According to SevenNet-0 (machine-learned potential), Ba1 Ca1 Nb2 O6 [Amm2] (remark: without LO-TO splitting) has a highest zone-center phonon frequency of 622 cm-1.